Calculated properties

gas-phase reaction Al(NHtBu)3 → Al(NHtBu)2 + NHtBu
functional: PBE0-D3(BJ)
Al-N bond length to the leaving ligand in the reactant: 1.781 Å
total WMBO to the leaving ligand: 0.89
relaxed stretching force constant of the bond being broken: 360 N/m
Σq_Bader over the atoms of the leaving ligand, reactant state: -0.81 e
electronic bond dissociation energy without fragment relaxation: 407 kJ/mol

gas-phase reaction AlMe2(NSi2H6) → AlMe2 + NSi2H6, NSi2H6: disilylamido
functional: PBE0-D3(BJ)
Al-N bond length to the leaving ligand in the reactant: 1.808 Å
total WMBO to the leaving ligand: 0.82
relaxed stretching force constant of the bond being broken: 312 N/m
Σq_Bader over the atoms of the leaving ligand, reactant state: -0.83 e
electronic bond dissociation energy without fragment relaxation: 487 kJ/mol